Calculated properties

a-GaZnO (Ga:Zn = 2:1), Ga atom (bonded to 4 O; 2.44 Å from the defect) at an O vacancy holding two H (charge +2; as one H on metal and a hydroxyl; the missing O was bonded to 2 Ga and 1 Zn; nearest metals Ga at 1.8 Å, Ga at 1.9 Å, Zn at 3.2 Å, Ga at 3.4 Å and Ga at 3.5 Å) by r2SCAN meta-GGA (remark: not checked against measurements; a learned potential made the glass; without the cell's charged background, about 0.2 eV higher per unit of positive charge; with the core hole its sign may differ) => Ga 1s XPS binding energy shift (initial-state approximation) referenced to the mean of all Ga sites in the defect-free film 0.37 eV, initial-state Ga 1s core-level shift (CLS) from the same atom's binding energy in the pristine structure 0.48 eV
the aqueous conversion of [VO(C4H4O6)(OH)(H2O)2] (octahedral, singlet, ligand bound by 1 alcohol O and 1 carboxyl O, protonated at alcohol O and carboxyl O) to [VO(C4H5O6)(OH)2] (tetrahedral, singlet, ligand bound by 1 alcohol O, protonated at alcohol O and carboxyl O ×2), balanced by liquid water; ligand, in any protonation state: L-tartrate by ωB97M-V/SMD//B3LYP-D4 with 12 explicit outer waters and a learned potential's vibrations (remark: not checked against measurements; unsure by about 10 kJ/mol) => change in standard Gibbs free energy at 25 °C 10.0 kJ/mol
bare NiAl(110), ordered monolayer of the sulfonic acid C18H38O3S (R-SO3H → RSO3* + ½ H2, R = octadecyl), 3.46 molecules per nm², 2 per cell by rev-vdW-DF2 (remark: not checked against measurements) => energy change per molecule on reaction of the gas with the uncoated surface (negative if energy is released) -3.26 eV, reaction energy per unit area relative to the uncoated surface and gas-phase molecules (negative = favorable) -11.3 eV/nm², work function Φ of the uncoated substrate 4.93 eV
diamond-cubic Ge [Fd-3m], Al on Ge's site next to interstitial F, at the measured lattice, charge -2, C3v symmetry, atom: the defect's Al, with 1 F and 4 Ge as neighbours by r2SCAN meta-GGA => on-site IFC along the stiffest principal axis (rest of the lattice fixed) 13.7 eV/Å², on-site force constant along the intermediate principal axis (all other atoms fixed) 12.5 eV/Å², smallest eigenvalue of the on-site force-constant matrix with all other atoms held fixed 12.5 eV/Å²
H-capped Si₀.₅Ge₀.₅(100)-(2×1) surface (one H per dimer atom) in which 6.5 H per nm² have been exchanged for Cl, recoil ejection of SiCl from the surface, SiCl with 3 Si-Ge bonds to the surface given a translational kick straight out along the normal, its Si starting 2.03 Å under the highest atom, in a 1.22 nm² cell at 0 K by r²SCAN molecular dynamics (remark: not checked against measurements; the threshold for a recoil of one of its atoms alone could be quite different) => minimum recoil energy for ejection 7.35 eV, ratio of threshold recoil energy to frozen-atom removal energy 1.31
reaction Si2H6* → 2 SiH3* on Ni/Si-terminated NiSi(111) precovered with 1.9 Me-amd per nm², 1.54 nm² cell, Me-amd: N,N'-dimethylacetamidinate by r²SCAN+rVV10//rev-vdW-DF2 (remark: not checked against measurements; an adsorbed state may be short-lived; the layer rearranges into a higher form than its reference, and a lower one may exist; the search may have missed a lower arrangement of the layer) => reaction energy E_rxn, non-interacting separate adsorbates -0.86 eV
h-BN, B_N–C_N, at the measured lattice, charge +1, atom: N with 3 B at 1.45 to 1.49 Å, 2.8 Å from the defect by PBEsol ΔSCF on r²SCAN geometries (remark: such values missed their lab check) => change in nitrogen 1s binding energy from its perfect-crystal value 1.18 eV
reaction Ir(EtCp)(chd)* → Ir(cyclo[CH2CHCHCHCHCH])(EtCp)* + H* on Ir(211) precovered with 7.7 O per nm², 1.82 nm² cell, chd: 1,3-cyclohexadiene by harmonic transition-state theory on r²SCAN+rVV10//rev-vdW-DF2 (remark: the same calculation in rev-vdW-DF2 missed its lab check on clean surfaces' barriers; a lower path may have been missed; may be too fast, as any rise to the separated fragments isn't counted) => log10(sr) at 300 °C, with sr the reactive sticking coefficient without blocking by the layer 0.0